Relaxed structures from a DFT study of Mo at the Σ3 (112)[1-10] symmetric tilt grain boundary in fcc Ir

They can include metastable forms and reference structures, such as a clean host or a free molecule. Learned potentials proposed many of the starting structures, and made any amorphous part.

A bicrystal and its third vector (Ir127Mo), relaxed in r2SCAN:
128
Lattice="5.4376 6.6597 -0.0017 -5.4376 6.6597 -0.0017 0.0001 -0.0065 25.5712" pbc="T T T"
Ir -0.682 1.603 0.542
Ir -3.401 8.264 0.537
Ir -0.682 8.264 0.537
Ir 2.038 8.264 0.539
Ir -4.76 6.095 1.38
Ir -2.041 6.097 1.378
Ir 0.677 6.097 1.377
Ir 3.397 6.095 1.38
Ir -0.682 3.861 2.009
Ir 2.037 3.859 2.003
Ir -0.682 10.516 2.003
Ir 2.037 10.519 2.003
Ir 0.677 1.66 2.839
Ir -2.041 8.323 2.839
Ir 0.677 8.323 2.839
Ir 3.397 8.32 2.839
Ir -3.398 6.095 3.702
Ir -0.682 6.099 3.703
Ir 2.035 6.095 3.701
Ir 4.756 6.101 3.706
Ir -2.04 3.88 4.39
Ir 0.676 3.88 4.388
Ir -2.042 10.537 4.393
Ir 0.678 10.537 4.393
Ir -0.682 1.667 5.221
Ir -3.406 8.329 5.199
Ir -0.682 8.329 5.221
Ir 2.042 8.329 5.201
Ir -4.757 6.112 6.045
Ir -2.039 6.112 6.042
Ir 0.675 6.113 6.04
Ir 3.393 6.112 6.045
Ir -0.682 3.862 6.741
Ir 2.036 3.881 6.746
Ir -0.682 10.531 6.75
Ir 2.038 10.54 6.746
Ir 0.68 1.664 7.569
Ir -2.034 8.323 7.582
Ir 0.67 8.323 7.582
Ir 3.394 8.324 7.569
Ir -3.389 6.13 8.39
Ir -0.682 6.128 8.416
Ir 2.025 6.13 8.388
Ir 4.756 6.114 8.401
Ir -2.043 3.899 9.086
Ir 0.679 3.899 9.084
Ir -2.035 10.543 9.088
Ir 0.672 10.544 9.088
Ir -0.682 1.669 9.948
Ir -3.386 8.332 9.945
Ir 2.022 8.332 9.947
Mo -0.682 8.323 9.983
Ir -4.754 6.137 10.774
Ir -2.036 6.139 10.768
Ir 0.672 6.139 10.767
Ir 3.39 6.137 10.774
Ir -0.682 3.892 11.4
Ir 2.05 3.882 11.411
Ir 2.024 10.542 11.411
Ir -0.682 10.576 11.391
Ir 0.68 1.729 12.247
Ir 3.394 8.389 12.247
Ir -2.047 8.419 12.254
Ir 0.683 8.419 12.254
Ir -2.04 5.046 13.322
Ir 0.677 5.046 13.321
Ir 3.397 5.043 13.33
Ir 0.677 11.703 13.329
Ir -0.682 7.218 14.143
Ir -3.405 7.206 14.161
Ir 2.041 7.206 14.163
Ir 4.756 7.211 14.156
Ir -2.042 2.789 14.796
Ir 0.678 2.789 14.794
Ir -2.042 9.451 14.808
Ir 0.679 9.451 14.808
Ir -3.396 4.984 15.633
Ir -0.682 4.99 15.626
Ir 2.032 4.984 15.632
Ir -0.682 11.647 15.628
Ir -4.759 7.213 16.482
Ir -2.04 7.215 16.481
Ir 0.677 7.215 16.481
Ir 3.396 7.213 16.484
Ir -0.682 2.772 17.179
Ir 2.036 2.771 17.179
Ir -0.682 9.43 17.186
Ir 2.038 9.431 17.179
Ir -2.041 4.983 18.004
Ir 0.678 4.983 18.003
Ir 3.397 4.983 18.006
Ir 0.678 11.642 18.004
Ir -3.401 7.199 18.82
Ir -0.682 7.198 18.822
Ir 2.037 7.199 18.822
Ir 4.756 7.199 18.82
Ir -2.04 2.772 19.535
Ir 0.676 2.772 19.533
Ir -2.042 9.431 19.534
Ir 0.678 9.431 19.534
Ir -3.4 4.988 20.355
Ir -0.682 4.988 20.353
Ir 2.036 4.988 20.354
Ir -0.682 11.649 20.353
Ir -4.759 7.2 21.175
Ir -2.041 7.199 21.178
Ir 0.677 7.199 21.178
Ir 3.395 7.2 21.177
Ir -0.682 2.757 21.873
Ir 2.036 2.757 21.871
Ir -0.682 9.418 21.87
Ir 2.038 9.417 21.871
Ir -2.042 4.984 22.731
Ir 0.678 4.984 22.729
Ir 3.396 4.984 22.73
Ir 0.678 11.643 22.728
Ir -3.401 7.181 23.559
Ir -0.682 7.18 23.563
Ir 2.037 7.181 23.561
Ir 4.756 7.181 23.561
Ir -2.042 2.758 24.199
Ir 0.679 2.758 24.197
Ir -2.042 9.418 24.196
Ir 0.678 9.418 24.196
Ir -3.4 4.926 25.032
Ir -0.682 4.924 25.032
Ir 2.036 4.926 25.03
Ir -0.682 11.585 25.031

A bicrystal and its third vector (Ir63Mo), relaxed in r2SCAN:
64
Lattice="5.4376 0 -0.0001 2.7188 6.6597 -0.0033 -0.0004 -0.0126 25.5753" pbc="T T T"
Ir 2.039 1.598 0.539
Ir 4.757 1.603 0.54
Ir 3.398 6.093 1.38
Ir 6.117 6.093 1.38
Ir 2.038 3.854 1.999
Ir 4.757 3.858 2.005
Ir 0.68 1.66 2.838
Ir 3.397 1.66 2.838
Ir 4.758 6.096 3.707
Ir 7.476 6.096 3.7
Ir 3.396 3.878 4.392
Ir 6.119 3.878 4.392
Ir 2.039 1.666 5.225
Ir 4.758 1.67 5.187
Ir 3.397 6.113 6.047
Ir 6.118 6.112 6.047
Ir 4.758 3.857 6.734
Ir 2.039 3.881 6.754
Ir 0.682 1.665 7.587
Ir 3.397 1.665 7.586
Ir 7.477 6.11 8.395
Ir 4.758 6.16 8.409
Ir 3.392 3.887 9.089
Ir 6.123 3.887 9.089
Ir 4.758 1.682 9.948
Mo 2.039 1.657 9.997
Ir 3.401 6.145 10.762
Ir 6.115 6.145 10.762
Ir 2.039 3.884 11.401
Ir 4.758 3.907 11.401
Ir 3.407 1.758 12.258
Ir 6.108 1.758 12.258
Ir 3.397 5.033 13.329
Ir 6.117 5.033 13.329
Ir 2.038 0.547 14.147
Ir 4.757 0.531 14.159
Ir 3.401 2.781 14.814
Ir 6.112 2.781 14.814
Ir 2.038 4.971 15.636
Ir 4.757 4.98 15.636
Ir 0.68 0.545 16.483
Ir 3.397 0.545 16.483
Ir 2.038 2.761 17.193
Ir 4.757 2.762 17.184
Ir 3.398 4.974 18.009
Ir 6.117 4.974 18.009
Ir 2.038 0.53 18.825
Ir 4.757 0.53 18.823
Ir 3.398 2.762 19.54
Ir 6.116 2.762 19.54
Ir 2.038 4.98 20.357
Ir 4.757 4.978 20.358
Ir 0.679 0.531 21.181
Ir 3.398 0.531 21.181
Ir 2.038 2.749 21.878
Ir 4.757 2.747 21.877
Ir 3.398 4.975 22.733
Ir 6.116 4.975 22.733
Ir 2.039 0.512 23.562
Ir 4.757 0.512 23.566
Ir 3.399 2.748 24.203
Ir 6.116 2.748 24.203
Ir 2.038 4.915 25.035
Ir 4.757 4.918 25.036

A bicrystal and its third vector (Ir31Mo), relaxed in r2SCAN:
32
Lattice="2.7188 0 -0.0001 0 6.6597 -0.0065 -0.0011 -0.0248 25.5987" pbc="T T T"
Ir 2.036 1.6 0.537
Ir 0.677 6.093 1.383
Ir 2.036 3.856 1.995
Ir 0.677 1.66 2.835
Ir 2.036 6.098 3.706
Ir 0.677 3.881 4.39
Ir 2.036 1.673 5.194
Ir 0.677 6.118 6.051
Ir 2.036 3.864 6.744
Ir 0.677 1.669 7.594
Ir 2.037 6.161 8.415
Ir 0.677 3.892 9.092
Mo 2.037 1.67 10.004
Ir 0.677 6.145 10.761
Ir 2.037 3.891 11.4
Ir 0.677 1.775 12.287
Ir 0.677 5.003 13.349
Ir 2.036 0.512 14.157
Ir 0.676 2.76 14.859
Ir 2.035 4.951 15.66
Ir 0.676 0.524 16.496
Ir 2.035 2.739 17.218
Ir 0.676 4.954 18.033
Ir 2.035 0.509 18.842
Ir 0.676 2.74 19.567
Ir 2.035 4.958 20.379
Ir 0.676 0.511 21.201
Ir 2.035 2.729 21.904
Ir 0.676 4.957 22.755
Ir 2.035 0.492 23.583
Ir 0.676 2.729 24.229
Ir 2.035 4.898 25.058
